Simulation summary

Formula, Symmetry, Functional, Result
Al4 As4 Ca1 Se1, "R3m, no. 160", DFT (LDA), hole conductivity effective mass (directional harmonic mean) 0.300 m_0
N1 P1 S2 Y4, "P2/m, no. 10", LAK, D(E) averaged from about 0.2 eV below to about 0.2 eV above E_F 0.286 states/eV per atom